{"compound": "Ag2ClBr", "space_group": "Amm2", "method": "PBE", "remark": "doubtful: it relaxed to a cell whose proportions differ from the given one's by over 8%", "E_form [eV atom⁻¹]": -0.39}
{"compound": "YPaO4", "space_group": "No. 141", "method": "r2SCAN", "length of lattice vector a [Å]": 5.367, "c-axis lattice parameter [Å]": 10.71, "ρ [g cm⁻³]": 8.263, "mean NN distance [Å]": 2.302, "shortest Pa–neighbor distance in the first coordination shell [Å]": 2.291, "longest Pa–X distance (X = first-shell neighbor) [Å]": 2.291}
{"compound": "ordered Mo0.5W0.5S2", "space_group": "No. 187", "system": "+2% biaxial strain in the (0001) plane", "method": "optB88-vdW", "strain energy [meV atom⁻¹]": 12.30, "average of the two in-plane principal stresses (tension taken as positive) [GPa]": 5.172}
{"compound": "Cd3HgTe4", "space_group": "P3m1", "method": "PET-OMAD-S (machine-learned potential)", "lowest optical phonon frequency at Γ (imaginary shown as negative) [1/cm]": 18.11}